First-principles data

m-hafnium(IV) oxide, Au_Hf, charge +2, spin 1/2, about C1 symmetry, nucleus: Au with 6 O at 1.96 to 2.07 Å, part of the defect, 2.86 Å from the atom with the most spin by PBEsol on HSE06 geometries (remark: transition-metal guests' couplings missed their lab check) => ¹⁹⁷Au isotropic hyperfine coupling constant -2.34 MHz, ¹⁹⁷Au hyperfine anisotropy parameter (A∥ − a_iso)/2 0.07 MHz
beta-trisilicon tetranitride, Au_i, charge 0, spin 1/2, about C3h symmetry, nucleus: Au with 9 N at 2.54 to 2.88 Å and 3 Si at 2.70 Å, part of the defect and with the most spin by r2SCAN on HSE06 geometries (remark: transition-metal guests' couplings missed their lab check) => ¹⁹⁷Au isotropic hyperfine coupling constant 2630 MHz, ¹⁹⁷Au hyperfine anisotropy parameter (A∥ − a_iso)/2 0.88 MHz
diamond cubic Si (Fd-3m), Au on Si's site, charge +1, spin 1, about Cs symmetry, nucleus: Au with 4 Si at 2.44 to 2.47 Å, part of the defect and with the most spin by DD-PBE0 on HSE06 geometries (remark: transition-metal guests' couplings missed their lab check; the ground state is unsure; the orbital term is left out, and may be large) => ¹⁹⁷Au isotropic hyperfine coupling constant -30.1 MHz, ¹⁹⁷Au hyperfine anisotropy parameter (A∥ − a_iso)/2 -7.94 MHz